First-principles data

CaF2-type NiSi<sub>2</sub> by r2SCAN => lowest optical phonon at the zone centre (negative if imaginary) 318.1 cm⁻¹, electron-phonon coupling constant λ 0.274, electrons' mean free path at 300 K 13.82 nm
cinnabar (HgS), +2.25% shear strain between [0001] and [1-100] by SevenNet-l3i5+D3(BJ) (machine-learned potential) => energy relative to the unstrained cell 0.765 meV/atom, shear stress 0.455 GPa